Calculated properties

PET-OMAD-S (machine-learned potential) gives AlIn₂BN₄ (Amm2) a lowest optical phonon at the zone centre (negative if imaginary) of -311.6 cm⁻¹. sX-LDA gives ordered Ga₀.₅Al₀.₅N (P4/nmm) (-0.8% biaxial strain in the (001) plane) a calculated band gap of 3.06 eV. hybrid DFT (HSE06) predicts that BiZnCsF₆ (P312) has a formation energy of -2.55 eV/atom. PBEsol+U gives HfSiO₄ (P6₃mc) a calculated band gap of 4.92 eV. As measured, HfSiO4 (amorphous) has a band gap of 6.0 eV. SevenNet-0 (machine-learned potential) gives KIF₆ (R3̄) (remark: doubtful) a formation energy of -1.91 eV/atom. DFT (r2SCAN) predicts that Ga₂AlInSc₂N₆ (Pm) has a highest zone-centre vibration of the computed cell of 687.7 cm⁻¹ and an energy of mixing from Sc2InGa3N6 and Sc2InAl3N6 in the Pm structure of 8.269 meV/atom. mBJ predicts that IrLiCs₂Cl₆ (P3̄m1) (remark: doubtful) has a hole mass (harmonic mean over directions) of 4.029 m_e. r2SCAN+D3(BJ)-ATM predicts that AgCd2AlTe4 (I-42m) has a mean electronic relative permittivity of 7.532 and a long-wavelength refractive index (mean over directions) of 2.744. MS1 gives Sn₂Cu (I4/mcm) a volume of 20.3 Å³/atom. hybrid DFT (HSE06) predicts that Pt₂ZrMgSr (I4̄m2) (on the lattice of SrMgTiPt2) has a density of states within about 0.2 eV of the Fermi level of 0.629 states/eV per atom. hybrid DFT (HSE06) predicts that CsSrH2F (P4/mmm) (at 1 GPa) has a calculated band gap of 3.73 eV. r2SCAN+D3(BJ) predicts that RbLi2H3 (I4/mmm) has a static dielectric constant of 8.7.